Simulation summary

formula  case  functional  remark  nuclear quadrupole coupling constant C_Q of ¹⁷O [MHz]  EFG tensor asymmetry
amorphous InGaZnO4  O atom (of a hydroxyl; neighbours Zn at 1.96 Å (which has 4 O), Ga at 2.08 Å (5 O), Zn at 2.31 Å (5 O); H at 0.970 Å; 0.97 Å from the defect) at interstitial H (charge -1; as a hydroxyl; nearest metals Zn at 2.4 Å, Ga at 2.4 Å, Zn at 2.7 Å, In at 3.1 Å and In at 3.3 Å)  LAK on r2SCAN geometries  such values missed their lab check; a learned potential made the glass; metals trap two of the electrons, and in HSE06 such forms are almost never as stable as charge +1; includes a lasting rearrangement of the glass  -7.14  0.25